1. HfNbN2 (P-6m2), Bi substituting for Nb (site 1 of 2), 1 in 12: DFT-HSE06 substitution energy 6.9 eV
2. Y5ZrN6 (C2/m), C substituting for N (site 1 of 2), 1 in 18: DFT-PBEsol substitution energy 3.0 eV
3. Cr2LaSi2C (P4/mmm), Sb on the Cr site (SbCr), 1 of 8 replaced: SevenNet-l3i5 (machine-learned potential) substitution energy 3.6 eV
4. PdRuYSi2 (I-4m2), Zn on the Si site (ZnSi), 1 of 10 replaced: PET-MAD-S 1.6 (machine-learned potential) substitution energy 1.2 eV
5. indium(III) antimonide (P3m1), Mo on the In site (MoIn), 1 of 18 replaced: PET-OMat-S+D3(BJ) (machine-learned potential) substitution energy 2.9 eV
6. ZnSnMg2O4 (Pmm2), Al on the Zn site (AlZn), 1 of 4 replaced: HSE06+D3(BJ) (remark: doubtful: it includes the strain energy of another functional's geometry) substitution energy -1.8 eV
7. Ti2ZnN (P63/mmc), S substituting for N, 1 in 8: DFT-PBEsol substitution energy 2.5 eV
8. Ba2ZrTiO6 (Fm-3m), Sb substituting for Ti, 1 in 4: BEEF-vdW substitution energy 6.0 eV